Ga2NiTb in No. 63 by r²SCAN → mean on site force constant (Tb) 117 N/m, mean on site force constant (Ni) 117 N/m, mean on site force constant (Ga) 109 N/m
Rh2SnV in No. 139 by r²SCAN → mean on site force constant (Rh) 139 N/m, mean on site force constant (V) 129 N/m, mean on site force constant (Sn) 184 N/m
kieserite-type NiSeO4·H2O by r2SCAN+U → mean on site force constant (Ni) 199 N/m, mean on site force constant (H) 242 N/m, mean on site force constant (Se) 942 N/m, mean on site force constant (O) 331 N/m
LiMnBO3 in P-6 by r2SCAN+U → mean on site force constant (Li) 80 N/m, mean on site force constant (Mn) 153 N/m, mean on site force constant (B) 613 N/m, mean on site force constant (O) 310 N/m
MnRuSe2 in No. 115 by r2SCAN+rVV10 → mean on site force constant (Mn) 156 N/m, mean on site force constant (Ru) 205 N/m, mean on site force constant (Se) 139 N/m
thulium aluminum borate in No. 155 by r²SCAN → mean on site force constant (Tm) 208 N/m, mean on site force constant (Al) 324 N/m, mean on site force constant (B) 648 N/m, mean on site force constant (O) 384 N/m
zinc tetraborate in No. 63 by r²SCAN → mean on site force constant (Zn) 167 N/m, mean on site force constant (B) 504 N/m, mean on site force constant (O) 429 N/m
barium telluride in No. 221 by r2SCAN+rVV10 → mean on site force constant (Ba) 42 N/m, mean on site force constant (Te) 51 N/m